First-principles data

crystal & case & functional & remark & ω$_{harm}$ of the guest (13th highest mode, fixed host) [cm-1] & ω$_{harm}$ of the guest (14th highest mode, fixed host) [cm-1] \\
\hline
amorphous phase of SiO$_{2}$ & one CH4 molecule, at one cell's bottleneck, in a ring of 7 Si and 7 O atoms, centred 2.26 Å from the nearest atom of the undisturbed glass, closest contact H to O 2.13 Å, at the transition state & r2SCAN+rVV10 & a learned potential made the glass & 360 & 240 \\